Crystal	Space group	Functional	Result
triclinic MgTi$_{8}$O$_{16}$	P1	r2SCAN+U	elastic tensor component C$_{44}$ 70.9 GPa; elastic tensor component C$_{55}$ 75.5 GPa; elastic tensor component C$_{66}$ 85.4 GPa; elastic tensor component C$_{14}$ -7.5 GPa; elastic tensor component C$_{15}$ -2.0 GPa; elastic tensor component C$_{16}$ -23.0 GPa
tetragonal Cu$_{2}$SbSe$_{4}$	P$\bar{4}$2m	r2SCAN	interband part of Im ε(ω) at a photon energy of 3 eV 5.0; interband part of Im ε(ω) at a photon energy of 5 eV 7.0
tetragonal LaAg$_{2}$Si$_{2}$	I4/mmm	r2SCAN	elastic tensor component C$_{11}$ 166 GPa; elastic tensor component C$_{12}$ 52.5 GPa; elastic tensor component C$_{13}$ 69.3 GPa; elastic tensor component C$_{33}$ 162 GPa; elastic tensor component C$_{44}$ 75.1 GPa; elastic tensor component C$_{66}$ 50.5 GPa
trigonal Mn$_{4}$Fe$_{2}$Ga$_{3}$	P$\bar{3}$m1	r2SCAN	Ga 4p electron count per atom (filled states) 2.7; occupied Ga 4p band center relative to the Fermi level -3.73 eV
triclinic RbCeSn$_{2}$Br$_{8}$	P$\bar{1}$	r2SCAN+U	net magnetization 0.08 μB per atom
rhombohedral La$_{2}$Mg$_{15}$Al$_{2}$	R$\bar{3}$m	r2SCAN	N_5d(E$_{F}$) of La in states/(eV·La atom) 0.70; N_4f(E$_{F}$) of La in states/(eV·La atom) 0.10; N_3p(E$_{F}$) of Al in states/(eV·Al atom) 0.28
NiPt4Cu4	I4/mmm	r2SCAN	Ni 3d electron count per atom (filled states) 8.8; occupied Ni 3d band center relative to the Fermi level -1.68 eV; Pt 5d electron count per atom (filled states) 9.1; occupied Pt 5d band center relative to the Fermi level -3.35 eV; Cu 3d electron count per atom (filled states) 9.8; occupied Cu 3d band center relative to the Fermi level -2.56 eV
trigonal K$_{3}$CaMg$_{2}$F$_{9}$	P$\bar{3}$m1	r2SCAN	electron effective mass 0.54 m0
rhombohedral K$_{3}$SbSeS$_{3}$	R3c	r2SCAN+rVV10	magnitude of the Sb quadrupole coupling constant 8.25 MHz; maximum antimony nuclear quadrupole resonance (NQR) frequency 2.47 MHz; EFG tensor eigenvalue V$_{zz}$ for Se 47.3 ×10²¹ V/m²; η$_{Q}$(Se) 0.00; EFG tensor eigenvalue V$_{zz}$ for S 19.8 ×10²¹ V/m²; η$_{Q}$(S) 0.05
tetragonal K$_{2}$NpF$_{8}$	I4/mmm	r2SCAN	absolute local spin moment on Np including SOC 0.84 μ_B; net spin moment with SOC 0.90 μB per formula unit
orthorhombic LaY$_{6}$Ni$_{3}$	Cmc2$_{1}$	r2SCAN	EFG tensor eigenvalue V$_{zz}$ for La 9.13 ×10²¹ V/m²; η$_{Q}$(La) 0.08; magnitude of the La quadrupole coupling constant 45.5 MHz; maximum lanthanum nuclear quadrupole resonance (NQR) frequency 9.74 MHz
tetragonal Hf$_{2}$Zr	I4/mmm	r2SCAN	interband part of Im ε(ω) at a photon energy of 3 eV 12; interband part of Im ε(ω) at a photon energy of 5 eV 8.8